Computed values

At the r²SCAN level, a (211)-oriented surface of Y3Au3Sb4 in I-43d (outermost layer Au, subsurface Sb, from the bulk band edges) shows a valence band maximum below the vacuum level of 5.18 eV.

According to HSE06, a (010)-oriented surface of KBiP2S7 in P21/c (outermost layer S, subsurface KS, from the bulk band edges) has a valence band maximum below the vacuum level of 6.25 eV.

At the HSE06 level, a (001)-oriented surface of Tl4Nb2S11 in P-1 (outermost layer S, subsurface Tl, from the bulk band edges) shows a valence band maximum below the vacuum level of 5.35 eV.

At the r2SCAN+rVV10 level, a (210)-oriented surface of In3AlAs4 in P-43m (outermost layer a half layer of In, subsurface As, from the bulk band edges) shows a valence band maximum below the vacuum level of 5.24 eV.

According to HSE06, a (001)-oriented surface of laurionite (Pb(OH)Cl) (outermost layer Cl, subsurface H, from the bulk band edges) has a valence band maximum below the vacuum level of 6.82 eV.

According to HSE06, a (001)-oriented surface of CuZn(OH)3Cl in P21/m (outermost layer Cl, subsurface 3 H, from the bulk band edges) has a valence band maximum below the vacuum level of 6.72 eV.

According to HSE06, a (010)-oriented surface of Cu2ZnGeSe2S2 in Fmm2 (outermost layer Cu2Se2, subsurface ZnGeS2, from the bulk band edges) has a valence band maximum below the vacuum level of 5.86 eV.

At the HSE06 level, a (201)-oriented surface of In2GeSe4 in C2/m (outermost layer Se, subsurface Se and In, from the bulk band edges) shows a valence band maximum below the vacuum level of 5.14 eV.